ordered Mg0.5Cd0.5Se (R-3m) by DFT-LDA => computed E_gap 0.4 eV
CaNi2 (Fd-3m), on the lattice of CaPd2 by GGA-PBEsol => computed E_gap 0.0 eV